Simulation summary

r2SCAN+D3(BJ) run on ZrPt2Se6 [C2/m], +1.2% biaxial strain in the (001) plane finished: calculated E_g = 0.59 eV
HSE06 run on PZO [Amm2, #38], strained +1.5% in shear between [100] and [010] finished: conduction-band effective mass = 0.35 m_0
AM05 run on ScFeGe [I4/mmm, #139], ↑↓↑↓ spin stacking of (001) planes (remark: doubtful: it includes the strain energy of another functional's geometry) finished: ΔE relative to the FM-initialized calculation = 7.98 meV per Fe atom
BEEF-vdW run on V₃As₂ [P4/m, #83] finished: formation energy from the elements = -0.43 eV/atom
TASK run on gamma-bismuth pyrostannate finished: optical transition energy (median) = 7.602 eV
r2SCAN+D3(BJ) run on C7H8S [P21] finished: m_h* (harmonic average over directions) = 5.228 m_0
r²SCAN run on AlGa2N2P [P3m1] finished: V/N = 13.7 A^3/atom
TM run on Hf₄AuZnC₂ [P-6m2, #187] finished: formation energy from the elements = -0.67 eV/atom
HSE06 run on Sr₂ScBiSn₂O₉ [Cmmm, #65] finished: calculated lowest direct bandgap = 3.744 eV, optical transition energy (median) = 8.275 eV
PBEsol run on RuGe [P6₃/mmc, #194], wurtzite starting geometry finished: V/N = 18.2 A^3/atom
SevenNet-l3i5 (machine-learned potential) run on YAlO₂S [P4mm, #99] finished: V/N = 14.7 A^3/atom
PBEsol+D3(BJ)-ATM run on delafossite LaCuO₂ finished: calculated E_g = 2.37 eV
r²SCAN run on Ga₂Se₃S₂ [Cm, #8] finished: bulk modulus B = 24 GPa
SG4 run on La5As4Sb [I4/mmm], +0.75% biaxial strain in the (001) plane finished: electronic DOS in a window of about ±0.2 eV centered on the Fermi energy = 0.104 states/eV per atom, strain-induced change in total energy = 1.715 meV per atom, ⟨σ_∥⟩ (tension positive) = 1.288 GPa
HSE06 run on Li₂ThAs₂ [P-3m1, #164] finished: V/N = 22.1 A^3/atom
PET-MAD-S 1.6 (machine-learned potential) run on Sn₂HgSeTe₂ [Imm2, #44] finished: formation energy from the elements = -0.24 eV/atom
AM05 run on Ti3Zr3VBi2 [P-62m], on the lattice of Hf3Zr3VBi2 finished: electronic DOS in a window of about ±0.2 eV centered on the Fermi energy = 1.064 states/eV per atom
LDA run on C2H4N2Te2 [P21/c] finished: calculated E_g = 1.01 eV
HSE06 run on delafossite CuInO2 [R-3m], +1.5% shear strain between [1-100] and [11-20] finished: avg. NN distance r_NN = 1.922 Å, minimum first-shell distance around Cu = 1.838 Å, d_max from Cu to its first coordination shell = 1.838 Å
DD-r2SCANH run on HgBe₄SSe₄ [R3m, #160] finished: calculated lowest direct bandgap = 1.801 eV
LDA run on W2Cu [P63/mmc], on the lattice of V2Cu finished: electronic DOS in a window of about ±0.2 eV centered on the Fermi energy = 0.487 states/eV per atom
PET-OMat-S (machine-learned potential) run on IrMgIn3 [Pm-3m] (remark: without LO-TO splitting) finished: ω_max(Γ) = 229 cm⁻¹
WC run on K2PdF3Cl [Amm2] finished: θ_D from elastic constants = 231.4 K
SevenNet-0 (machine-learned potential) run on Ca₂HfTiO₆ [I4/m, #87], +2.4% [100] uniaxial strain finished: strain-induced change in total energy = 4.098 meV per atom, uniaxial stress (+ tensile, − compressive) = 4.469 GPa